compound  space group  case  method  density of states within about 0.4 eV of the Fermi energy [states/eV per atom]
hexagonal Ti₅Ge₃ (titanium germanide)  P6₃/mcm, #193  tungsten atom occupying a titanium lattice site (8-fold site), 1/20 substitution  r²SCAN+SOC  0.679